{"formula": "trigonal Na₂LiNb₃O₉", "sg": "P3c1, trigonal", "xc": "r²SCAN", "theoretical band gap [eV]": 3.6}
{"formula": "TlBSe3", "sg": "Cc", "xc": "HSE06", "theoretical band gap [eV]": 1.6}